NbCoGe [P4/nmm] was studied in AM05, where its mean density of states in a window of roughly ±0.2 eV centred on E_F equals 0.474 states/eV per atom.